We ran transition-state theory on optB88-vdW//r2SCAN+rVV10 on the reaction Hhfac → hfac* + H* (by O-H scission; Hhfac = hexafluoroacetylacetone (enol)) on bare Cu(111) (0.88 nm² cell, gas at 10 Pa) (remark: r2SCAN+rVV10 missed its lab check on sticking probabilities; assumes that the H is carried off) and found that its log10(net TOF / s⁻¹) at 150 °C, without competing reactions is -1.3, its log10(net TOF / s⁻¹) at 250 °C, without competing reactions is -1.1, its log10(net TOF / s⁻¹) at 350 °C, without competing reactions is -0.9 and its log10(net TOF / s⁻¹) at 450 °C, without competing reactions is -0.8. We ran transition-state theory on r2SCAN+rVV10 on the reaction phenol → OPh* + H* (by O-H scission) on bare W(110) (1.13 nm² cell, gas at 10 Pa) (remark: this method missed its lab check on sticking probabilities) and found that its log10(net TOF / s⁻¹) at 150 °C, without competing reactions is 4.4, its log10(net TOF / s⁻¹) at 250 °C, without competing reactions is 4.4, its log10(net TOF / s⁻¹) at 350 °C, without competing reactions is 4.3 and its log10(net TOF / s⁻¹) at 450 °C, without competing reactions is 4.3. When the reaction O-H* + RuO4 → O-RuO3(OH)* at a full inhibitor layer of (dimethylamino)trimethylsilane (bound by SiMe3(NMe2) + H* → SiC3H9* + C2H7N; 2.8 per nm²), less one molecule per cell, on amorphous SiO2 with 4.1 OH per nm² (1.45 nm² cell, gas at 10 Pa) is calculated with transition-state theory on optB88-vdW//r2SCAN+rVV10 (remark: not checked against measurements; one patch of a glass that a learned potential made; the product can fall back, so it assumes a further step that takes 1 s; the slab has a lower form; with estimated vibrations), the log10(net TOF / s⁻¹) at 150 °C, without competing reactions is -20.2, the log10(net TOF / s⁻¹) at 250 °C, without competing reactions is -18.7 and the log10(net TOF / s⁻¹) at 350 °C, without competing reactions is -17.6. We ran transition-state theory on rev-vdW-DF2//r2SCAN+rVV10 on the reaction Hacac → C5H7O2* + H* (by C-H scission; Hacac = acetylacetone (enol)) on clean (110) facet of Mo (A = 1.12 nm², P = 10 Pa) (remark: this method missed its lab check on sticking probabilities) and found that its log10(net TOF / s⁻¹) at 150 °C, without competing reactions is 4.4, its log10(net TOF / s⁻¹) at 250 °C, without competing reactions is 4.4, its log10(net TOF / s⁻¹) at 350 °C, without competing reactions is 4.3 and its log10(net TOF / s⁻¹) at 450 °C, without competing reactions is 4.3. When the reaction HfCl4 → HfCl3* + Cl* at a full inhibitor layer of thiophene (bound by thiophene → C4H4S*; 2.5 per nm²), less one molecule per cell, on clean (0001) facet of Ru (A = 1.57 nm², P = 10 Pa) is calculated with transition-state theory on rev-vdW-DF2//r2SCAN+rVV10 (remark: not checked against measurements; an unconfirmed saddle; with estimated vibrations), the log10(net TOF / s⁻¹) at 150 °C, without competing reactions is 4.2, the log10(net TOF / s⁻¹) at 250 °C, without competing reactions is 4.1 and the log10(net TOF / s⁻¹) at 350 °C, without competing reactions is 3.2. When the reaction O-H* + SiMe2(C2H4CF3)(NMe2) → O-SiMe2(C2H4CF3)* + HNMe2 (SiMe2(C2H4CF3)(NMe2) = (dimethylamino)dimethyl(3,3,3-trifluoropropyl)silane) on amorphous Al2O3 with 7.2 OH per 100 Å² of surface (A = 1.11 nm², P = 10 Pa) is calculated with transition-state theory on rev-vdW-DF2//r2SCAN+rVV10 (remark: this method missed its lab check on sticking probabilities; a higher saddle may lie on the way; one patch of a glass that a learned potential made; the saddle covers only part of the step; the slab has a lower form), the log10(net TOF / s⁻¹) at 150 °C, without competing reactions is -1.7, the log10(net TOF / s⁻¹) at 250 °C, without competing reactions is -2.5, the log10(net TOF / s⁻¹) at 350 °C, without competing reactions is -3.0 and the log10(net TOF / s⁻¹) at 450 °C, without competing reactions is -3.3. When the reaction Mo(C6H6)* + H2 → MoH(C6H6·H)* on amorphous Si3N4 with 4.3 NH2 and 4.3 NH per nm², carrying the product of Mo(C6H6)2 → Mo(C6H6)* + C6H6 (A = 1.16 nm², P = 10 Pa) is calculated with transition-state theory on rev-vdW-DF2//r2SCAN+rVV10 (remark: not checked against measurements; a lower path may exist; includes a rearrangement of the surface; its edge-sharing tetrahedra may be unusually reactive; its electronic state is in doubt; one patch of a glass that a learned potential made; the adsorbed molecule has a nearly broken bond; the precursor's own reaction is doubtful; the product can fall back, so it assumes a further step that takes 1 s; the slab has a lower form; with estimated vibrations), the log10(net TOF / s⁻¹) at 150 °C, without competing reactions is -17.6, the log10(net TOF / s⁻¹) at 250 °C, without competing reactions is -16.2, the log10(net TOF / s⁻¹) at 350 °C, without competing reactions is -15.2 and the log10(net TOF / s⁻¹) at 450 °C, without competing reactions is -14.6. We ran transition-state theory on r2SCAN+rVV10 on the reaction Si3H8 → SiH(SiH3)2* + H* (opening one of the surface's Si-Si bonds) on Si(100)-(2×1):H with one H per dimer atom (A = 1.18 nm², P = 10 Pa) (remark: this method missed its lab check on sticking probabilities; with estimated vibrations) and found that its log10(net TOF / s⁻¹) at 150 °C, without competing reactions is -22.8, its log10(net TOF / s⁻¹) at 250 °C, without competing reactions is -18.4, its log10(net TOF / s⁻¹) at 350 °C, without competing reactions is -15.3 and its log10(net TOF / s⁻¹) at 450 °C, without competing reactions is -13.1. We ran transition-state theory on r2SCAN+rVV10 on the reaction BuSH → SBu* + H* (by S-H scission, on the surface's metal atoms; BuSH = butanethiol) on bare TiN(100) slab (A = 1.16 nm², P = 10 Pa) (remark: this method missed its lab check on sticking probabilities; a structure isn't fully relaxed; assumes that the H is carried off) and found that its log10(net TOF / s⁻¹) at 150 °C, without competing reactions is 4.4, its log10(net TOF / s⁻¹) at 250 °C, without competing reactions is 4.0, its log10(net TOF / s⁻¹) at 350 °C, without competing reactions is 3.5 and its log10(net TOF / s⁻¹) at 450 °C, without competing reactions is 3.1. When the reaction [C2H5O]* + HfI4 → I* + [C2H5O]HfI3 at a full inhibitor layer of ethanol (bound by EtOH + OH* → C2H5O* + H2O; 5.9 per nm²), less one molecule per cell, on amorphous HfO2 with 6.7 OH per 100 Å² of surface (A = 1.19 nm², P = 10 Pa) is calculated with transition-state theory on ωB97M-V//r2SCAN+rVV10 (remark: not checked against measurements; a lower path may exist; from a constrained structure, not a true saddle; in the adsorbed product the ligand only bridges to the surface; one patch of a glass that a learned potential made; the top may be a constrained point on the way into the layer; with estimated vibrations), the log10(net TOF / s⁻¹) at 150 °C, without competing reactions is 0.7, the log10(net TOF / s⁻¹) at 250 °C, without competing reactions is 0.1 and the log10(net TOF / s⁻¹) at 350 °C, without competing reactions is -0.2. We ran transition-state theory on optB88-vdW//r2SCAN+rVV10 on the reaction Ru(tmm)(CO)3 → C7H5O3Ru* + H* (by C-H scission; Ru(tmm)(CO)3 = tricarbonyl(trimethylenemethane)ruthenium) on Cu2O(100) with 5.6×10¹⁴ cm⁻² bridging OH (copper native oxide model) (A = 1.43 nm², P = 10 Pa) (remark: r2SCAN+rVV10 missed its lab check on sticking probabilities; a by-product's leaving isn't counted; a lower path may exist; the product can fall back, so it assumes a further step that takes 1 s; with estimated vibrations) and found that its log10(net TOF / s⁻¹) at 150 °C, without competing reactions is -11.6, its log10(net TOF / s⁻¹) at 250 °C, without competing reactions is -12.0, its log10(net TOF / s⁻¹) at 350 °C, without competing reactions is -12.3 and its log10(net TOF / s⁻¹) at 450 °C, without competing reactions is -12.5.